Simulation summary

[HSE06 hybrid DFT] Sc2SeSBr2 (space group Pmm2): calculated direct gap E_g^dir = 2.68 eV, calculated band gap with SOC = 2.48 eV
[r²SCAN+rVV10] Bi2TeS2 (space group R-3m): DOS effective mass m_d* of the conduction band = 0.83 m₀, conduction-band effective DOS at 300 K = 1.9e+19 cm⁻³, spacing of the two lowest CBs = 0.57 eV, hole eff. mass = 1.1 m₀, m_dh* = 3.1 m₀, N_v at 300 K = 1.4e+20 cm⁻³
[r2SCAN meta-GGA] Ca4InAl (space group C2/c): Ca-3d N(E_F) per eV per Ca atom = 0.29, In-5s N(E_F) per eV per In atom = 0.006, In-5p N(E_F) per eV per In atom = 0.25, Al-3p N(E_F) per eV per Al atom = 0.85
[r2SCAN meta-GGA] ScRhPt6 (space group P4/mmm): Sc-3d N(E_F) per eV per Sc atom = 0.21, Rh-4d N(E_F) per eV per Rh atom = 1.70, Pt-5d N(E_F) per eV per Pt atom = 0.89
[r2SCAN meta-GGA] CaNi4AsP2 (space group P4/mmm): wavelength of the reflectance dip = 570 nm, reflectivity at the dip wavelength = 38 %
[r²SCAN+rVV10] BaTaP (space group P4/nmm): formation energy per atom = -0.87 eV atom⁻¹
[r2SCAN meta-GGA] Li4PdCd (space group Cmcm): plasma energy = 5.67 eV, rms band velocity at the Fermi level = 7.39 ×10⁵ m/s, ρλ = 12.1 ×10⁻¹⁶ Ω m², lowest plasma frequency ω_p = 5.06 eV, max. plasma freq. = 6.44 eV, ρ × λ (best axis) = 9.56 ×10⁻¹⁶ Ω m²
[r2SCAN meta-GGA] Sr2HgO2Br2 (space group C2/m): Bader partial charge averaged over Sr sites = 1.61 e, Bader partial charge averaged over Hg sites = 0.84 e, Bader partial charge averaged over O sites = -1.24 e, Bader partial charge averaged over Br sites = -0.79 e
[r2SCAN meta-GGA] Cu2Au3 (space group I4/mmm): formation energy per atom = -0.05 eV atom⁻¹
[r2SCAN meta-GGA] RhPt3Sn (space group Cmcm): plasma energy = 3.69 eV, rms band velocity at the Fermi level = 3.28 ×10⁵ m/s, ρλ = 13.5 ×10⁻¹⁶ Ω m², lowest plasma frequency ω_p = 2.69 eV, max. plasma freq. = 4.23 eV, ρ × λ (best axis) = 10.4 ×10⁻¹⁶ Ω m²
[r2SCAN meta-GGA] Y3Ni6Sn5 (space group Immm): bare conduction-electron plasma energy E_p = 3.36 eV, minimum unscreened plasma energy over polarizations = 2.97 eV, energy of the lowest-lying plasmon = 14.46 eV, plasmonic figure of merit −ε′/ε″ at 633 nm = 0.04, percentage of solar radiation absorbed by an opaque slab = 45 %, visible light transmission (VLT) through a 10 nm film = 33 %
[r2SCAN meta-GGA] Nb2MoSn (space group P42/mmc): imaginary part of the dielectric constant due to interband transitions at 0.5 eV = 88, imaginary part of the dielectric constant due to interband transitions at 0.75 eV = 63, imaginary part of the dielectric constant due to interband transitions at 1 eV = 46, imaginary part of the dielectric constant due to interband transitions at 1.25 eV = 42, imaginary part of the dielectric constant due to interband transitions at 1.5 eV = 37, imaginary part of the dielectric constant due to interband transitions at 2 eV = 26